Compound & Space group & Case & Method & Remark & Result \\
\hline
orthorhombic TlCrO₂Cl₂ & Pmm2, #25 & - & r²SCAN+rVV10 & - & max. atomic spin moment m_s 2.622 μB \\
orthorhombic ScTi₂Sb & Cmcm, #63 & (001) surface plane, 8.0 Å film & PET-MAD-S 1.6 (machine-learned potential) & - & surface energy γ 1.70 J m-2 \\
orthorhombic RhCo₅Ni₂ & Pmmn, #59 & - & HSE & doubtful: the cells may be in different spin or electronic states, so their differences needn't come from the stated change & net magnetic moment μ 1.49 μB per atom \\
Bi2Sb4S4Te5 & Cm & sheet, 2 layers & r²SCAN+rVV10 & - & ionisation energy 5.12 eV \\
tetragonal Ca₂AlO₄ & I4/mmm, #139 & - & HSE & - & density of states within about 0.4 eV of the Fermi energy 0.529 states/eV per atom \\
tetragonal Np₂Ni₂In & P4/mbm, #127 & - & HSE & not the ground state & net magnetic moment μ 1.58 μB per atom \\
Mo2Ru3Ni & P3m1 & (11-20) surface, 5.4 Å film & GGA-PBEsol & - & density of states within about 0.2 eV of the Fermi energy 1.253 states/eV per atom \\
Ti3Fe2Pd & P4/mmm & (110) surface, 4.1 Å film & HSE & - & work function φ 4.18 eV \\
MgCdZn4S6 & R3m & neutral Zn-on-Cd antisite, 48-atom cell & DFT-LDA & - & calculated widest band gap in the vicinity of the Fermi level 1.719 eV; calculated energy separation between the highest filled and lowest empty states 1.719 eV \\
Ge4MgSb15Te28 & P3m1 & - & HSE & - & calculated widest band gap in the vicinity of the Fermi level 0.566 eV; calculated energy separation between the highest filled and lowest empty states 0.000 eV \\
rhombohedral ordered Cd₀.₈Hg₀.₂S₀.₂Te₀.₈ & R3m, #160 & (112̄0) surface plane, 4.5 Å film & DFT-LDA & - & electron affinity χ 3.69 eV \\
trigonal Ca₃AuSn₃Ge₂ & P31m, #157 & Sc on the Ca site (Sc_{Ca}), 1 in 9 & SCAN & - & density of states within about 0.4 eV of the Fermi energy 0.380 states/eV per atom \\
Sn2Ge3SeTe4 & R3m & (11-20) surface, 4.3 Å film & r²SCAN+rVV10 & - & electron affinity χ 3.92 eV \\
V8Ga4B3C & R3m & - & r²SCAN & - & mean atomic volume 12.2 Å³ per atom \\
Ti5Se4 & I4/m & Sc substituting for Ti (7-fold site), 1 in 15 & r²SCAN+rVV10 & - & density of states within about 0.4 eV of the Fermi energy 0.761 states/eV per atom \\
rhombohedral GaGeSb & R3̄m, #166 & (112̄0) surface plane, 8.4 Å film & GGA-PBEsol & - & work function φ 4.53 eV \\